{"compound": "Si dangling bond backed by two C and one N near the nitrided SiO2/4H-SiC(11-20) interface", "system": "0.6 Å into the 4H-SiC from interface 1, total charge 0, reaction: Si-H + NH3 → Si-NH2 + H2", "method": "RPBE", "remark": "one path at one site in one model; the bonds that change differ from those named; not checked against measurements", "TS energy vs. isolated neutral passivated site + NH3(g) [eV]": 2.35}
{"compound": "dangling bond of N3≡Si• type near the Si3N4 interface with both polar faces of Al0.25Ga0.75N", "system": "5.1 Å into the amorphous Si3N4 from interface 2, the N face, (000-1), of Al0.25Ga0.75N against Si3N4, total charge 0, reaction: among the atoms of Si-H + NH3, a step that breaks Si-H, Si-H and N-H and forms Si-H, Si-H and H-N", "method": "RPBE", "remark": "one path at one site in one model; a more direct path may be much lower; not checked against measurements", "TS energy vs. isolated neutral passivated site + NH3(g) [eV]": 3.29}